DFT results

| Formula | Symmetry | Functional | Result |
|---|---|---|---|
| Sr2MgAs2 | Cmc21 | r²SCAN+rVV10 | average Bader volume of Sr 20.9 Å3; average Bader volume of Mg 7.3 Å3; average Bader volume of As 46.6 Å3 |
| LuO2H | P2_1/m | DFT-r2SCAN | average Bader volume of Lu 11.8 Å3; average Bader volume of O 13.6 Å3; average Bader volume of H 2.3 Å3 |
| TiHf4N5 | I4/m | DFT-r2SCAN | average Bader volume of Hf 10.8 Å3; average Bader volume of Ti 9.0 Å3; average Bader volume of N 12.1 Å3 |
| Ni3LaAs2 | C2/m | DFT-r2SCAN | average Bader volume of La 21.5 Å3; average Bader volume of Ni 12.4 Å3; average Bader volume of As 19.3 Å3 |
| Ti2Ta3B6 | Cmmm | DFT-r2SCAN | average Bader volume of Ti 9.0 Å3; average Bader volume of Ta 13.0 Å3; average Bader volume of B 9.4 Å3 |
| In5IrRh4 | P4/mmm | DFT-r2SCAN | average Bader volume of Rh 17.9 Å3; average Bader volume of Ir 20.1 Å3; average Bader volume of In 14.6 Å3 |
| Ni6Y12Ca | Im-3 | DFT-r2SCAN | average Bader volume of Ca 19.8 Å3; average Bader volume of Y 25.4 Å3; average Bader volume of Ni 27.7 Å3 |
| CaBa2Si2O6 | R-3m | DFT-r2SCAN | average Bader volume of Ba 26.7 Å3; average Bader volume of Ca 10.9 Å3; average Bader volume of Si 6.8 Å3; average Bader volume of O 17.2 Å3 |
| SnAuNb4C2 | P-6m2 | DFT-r2SCAN | average Bader volume of Nb 13.4 Å3; average Bader volume of Au 23.2 Å3; average Bader volume of Sn 23.9 Å3; average Bader volume of C 11.4 Å3 |
| AuNi3N | Pm-3m | DFT-r2SCAN | average Bader volume of Ni 9.5 Å3; average Bader volume of Au 18.4 Å3; average Bader volume of N 7.9 Å3 |
| V6O7F5 | P1 | r²SCAN+U | average Bader volume of V 7.8 Å3; average Bader volume of O 12.6 Å3; average Bader volume of F 11.5 Å3 |
| SrLa4Se5 | I4/mmm | r²SCAN+rVV10 | average Bader volume of Sr 18.7 Å3; average Bader volume of La 23.7 Å3; average Bader volume of Se 34.1 Å3 |